Computed values

formula, functional, remark, activation energy E_a (reference: reactants adsorbed separately) [eV]
bimolecular surface reaction of Zn(C2H5) and MoO2Br2 adsorbates to Zn(C2H5)Br and MoO2Br adsorbates on the (110) face of molybdenum, r²SCAN+rVV10//rev-vdW-DF2, "the same calculation in rev-vdW-DF2 missed its lab check; only an estimate, as no saddle converged; a reactant or product has no intact minimum", 1.30
c-[CH(O)CH2CHCHCHCH]* + O* → c-[CCHCH2CH(O)CHCH]* + OH* on Ru(10-15), r²SCAN+rVV10//rev-vdW-DF2, the same calculation in rev-vdW-DF2 missed its lab check, 1.44